Computed values

r²SCAN predicts that Ni on the Fe site in Nb2Fe3Co [R-3m, No. 166] (substitution level 1/12) (remark: doubtful) has a net spin moment of the cell of 34.14 μB.